First-principles data

Li$_2$Mg$_4$S$_5$ (space group No. 164), species: H2O O2 by r²SCAN -> energy released on H$_2$O uptake 0.85 eV per molecule, gravimetric H$_2$O uptake in the first step 13.3 %, energy released on O$_2$ uptake 5.18 eV per molecule, gravimetric O$_2$ uptake in the first step 23.6 %
SrTh$_2$N$_2$F$_4$ (space group No. 139), species: H2O by r²SCAN -> energy released on H$_2$O uptake 2.17 eV per molecule, gravimetric H$_2$O uptake in the first step 8.2 %
Li2NiGe (space group F-43m), species: H2O by r²SCAN -> energy released on H$_2$O uptake 4.05 eV per molecule, gravimetric H$_2$O uptake in the first step 2.5 %